Calculated properties

the transition state of the gas-phase reaction Hf(MeCp)2(CH3)2 + cyclo[CH2SiH2CH2SiH2] → Hf(CH2SiH2CH2SiH2(cyclo[CHCHCHCHC(CH3)]))(MeCp)(CH3)2 (singlet path; second reactant: a molecular model of a carbosilane ring of two Si; surface modeled: a low-k organosilicate) was studied in ωB97X-D3(BJ) (remark: another of the model's groups binds in the highest saddle, which may lie too low), where its Mayer bond order (MBO) of the additional Hf–Si bond linking the reactants equals 0.28, its internuclear distance R(C–Si) of the additional bond between the two reactant fragments equals 2.52 Å, its Mayer bond order (MBO) of the additional C–Si bond linking the reactants equals 0.24 and its Hirshfeld charge of the first reactant fragment equals 0.00 e.